Simulation summary

hybrid DFT (HSE06) predicts that the point defect Ge_Zn (site 2 of 3) in 6H-ZnS in No. 186 (substitution level 1/18) has a lattice parameter a of 3.856 angstrom, a lattice constant c of 18.97 angstrom, an average nearest-neighbor distance at the 4-coordinate dopant site of 2.581 angstrom and a volumetric strain based on volume per atom of 1.957 %.
MS2 gives a MgCu₂Se₂(101̄1) slab in No. 166 (film thickness 10.0 Å) a calculated electronic band gap of 0.60 eV.
r2SCAN+D3(BJ) gives a neutral Pt-on-Se antisite (site 1 of 4) in SnPt3Se8 in P-3m1 (36-atom cell) a mean outward NN displacement Δr around the defect of -0.089 angstrom and a maximum host-atom displacement of 0.238 angstrom.
DFT (r2SCAN) predicts that a neutral In vacancy (site 4 of 6) in In3N2As in Cm (36-atom cell) has a mean outward NN displacement Δr around the defect of 0.325 angstrom and a maximum host-atom displacement of 0.375 angstrom.
r2SCAN+SOC gives a Sc₃Pt₂In(101) slab in No. 123 (film thickness 12.6 Å) an electronic density of states near the Fermi level (within about 0.2 eV) of 0.546 states/eV per atom.
DFT (PBEsol) predicts that the point defect Hg_Ga in Mg₃Ga in No. 59 (substitution level 1/8) has an electronic density of states near the Fermi level (within about 0.4 eV) of 0.389 states/eV per atom.
DFT (PBEsol) gives AlBiV₂O₈ in No. 2 a volume per atom of 11.2 Å³ per atom.
SCAN+rVV10 gives MgSb₂F₈ in No. 12 (remark: doubtful) a hole effective mass m_h* harmonically averaged over directions of 3.195 m₀.